Computed values

Calculations on PbB$_{2}$O$_{4}$ (Pbcn) with r2SCAN yield a mean linear thermal expansion coefficient at room temperature within the full quasi-harmonic approximation (r2SCAN) of 18.3 ppm/°C, a percentage of the positive CTE contribution offset by negative-Grüneisen modes at room temperature (r2SCAN) of 0.0 %, a r²SCAN coefficient of thermal expansion along the direction of lowest expansion at room temperature of -5.9 ppm/°C and a largest principal thermal expansion coefficient at room temperature calculated with r2SCAN of 55.4 ppm/°C.

Calculations on H$_{4}$Si$_{4}$B$_{2}$O$_{9}$ (P1) with PBE yield a magnetic moment per atom of 0.0 μB per atom.